Simulation summary

## AgAu$_{2}$ in Cmcm, No. 63
HSE06 hybrid DFT results
average DOS within approximately ±0.4 eV of the Fermi level: 0.228 states/eV per atom

## Pd9AgSn2 in P4/mmm, neutral Sn vacancy, 24-atom cell
r2SCAN meta-GGA results
average DOS within approximately ±0.4 eV of the Fermi level: 0.845 states/eV per atom

## CaIr4Zn8 in I4/mmm
HSE06 hybrid DFT results
average DOS within approximately ±0.4 eV of the Fermi level: 0.267 states/eV per atom

## TiRhZn in P-3m1, Nb substituting for Ti, 1 in 12
r2SCAN meta-GGA results
average DOS within approximately ±0.4 eV of the Fermi level: 0.546 states/eV per atom